Q: What does PBEsol on HSE06 geometries give for a substitutional chromium impurity at the hafnium site in baddeleyite-type HfO2 (charge +1, spin 1/2, about C1 symmetry, nucleus: O with 1 Cr at 1.83 Å and 2 Hf at 2.10 to 2.12 Å, 1.83 Å from the atom with the most spin)?
A: The ¹⁷O Fermi contact term is 2.90 MHz, the b(¹⁷O) in A∥ = a + 2b is -5.36 MHz, the ¹⁷O CQ is -3.32 MHz and the spin density integrated over the atom's Voronoi cell is -0.004 electrons.

Q: What does HSE06 give for Os on Si's site in alpha-quartz SiO2 in P3221 (charge +1, spin 1/2, about C2 symmetry, nucleus: O with 1 Si at 1.67 Å and 1 Os at 1.80 Å, 1.8 Å from the atom with the most spin, mean of 2 alike)?
A: The ¹⁷O Fermi contact term is -4.82 MHz, the b(¹⁷O) in A∥ = a + 2b is -15.1 MHz, the ¹⁷O CQ is -5.38 MHz, the quadrupolar asymmetry parameter ηQ is 0.31, the spin density integrated over the atom's Voronoi cell is 0.080 electrons and the l = 0 projected spin population in the atom's PAW sphere is 0.001 electrons.

Task: estimate the PBEsol on HSE06 geometries result for a substitutional carbon impurity at the aluminum site in sapphire (Al2O3) (charge +2, spin 1/2, about C1 symmetry, nucleus: O with 4 Al at 1.88 to 2.04 Å, 2.44 Å from the atom with the most spin).
Answer: ¹⁷O Fermi contact term -14.8 MHz, b(¹⁷O) in A∥ = a + 2b -30.0 MHz, ¹⁷O CQ -1.34 MHz and spin density integrated over the atom's Voronoi cell 0.186 electrons